Within HSE, a neutral nitrogen self-interstitial (N(i)) in NaBa4B3N6 [Im-3m] (vs. pure elements, 28 atoms/cell) (remark: doubtful: it includes the strain energy of another functional's geometry) is found to have an E_f of 2.47 eV. Within SevenNet-l3i5 (machine-learned potential), a neutral cobalt-on-iron antisite (Co(Fe)) in Mn2Fe2Co [I4/mmm] (vs. pure elements, 25 atoms/cell) (remark: doubtful: it relaxed to a cell whose proportions differ from the given one's by over 8%) is found to have an E_f of 0.34 eV. A neutral Mg vacancy (2-fold site) in Mg7Au2In [I4/mmm] (50-atom cell, from the pure elements) was studied in r²SCAN (remark: doubtful: a label or description may not fit the structure that was computed), where its E_f equals 1.13 eV. Within GGA-PBEsol, a neutral polonium vacancy defect (v(Po)) in Ag2Ga2Se3Po [C2] (vs. pure elements, 32 atoms/cell) is found to have an E_f of 1.20 eV. A neutral yttrium-on-tin antisite (Y(Sn)) in La2YSn [P4/mmm] (vs. pure elements, 32 atoms/cell) was studied in r²SCAN, where its E_f equals 2.90 eV. Within r²SCAN, a neutral nitrogen vacancy defect (v(N)) (site 2 of 4) in ZrTi2N3 [P-3m1] (vs. pure elements, 48 atoms/cell) is found to have an E_f of 3.03 eV. Within r²SCAN, a neutral nitrogen vacancy defect (v(N)) in Sr2PtNSb [P4/mmm] (vs. pure elements, 30 atoms/cell) is found to have an E_f of 2.23 eV. Within vdW-DF2, a neutral scandium-on-lanthanum antisite (Sc(La)) in LaScAgGa [F-43m] (vs. pure elements, 32 atoms/cell) (remark: doubtful: it includes the strain energy of another functional's geometry) is found to have an E_f of -0.52 eV. A neutral N interstitial in Ga2Al4N5P [P3m1] (36-atom cell, from the pure elements) was studied in vdW-DF2 (remark: doubtful: it includes the strain energy of another functional's geometry), where its E_f equals 0.23 eV. A neutral gallium vacancy defect (v(Ga)) in BaPd3Ga4 [P4/mmm] (vs. pure elements, 32 atoms/cell) was studied in r²SCAN+SOC (remark: doubtful: it includes the strain energy of another functional's geometry), where its E_f equals 1.43 eV. A neutral carbon vacancy defect (v(C)) in Sc3C [R-3m] (supercell of 36 atoms, under scandium-rich conditions) was studied in HSE (remark: doubtful: it includes the strain energy of another functional's geometry), where its E_f equals 0.23 eV. A neutral Ag vacancy in Ca2AgGa5 [P21/m] (32-atom cell, from the pure elements) was studied in PET-OMat-S (machine-learned potential), where its E_f equals 0.76 eV.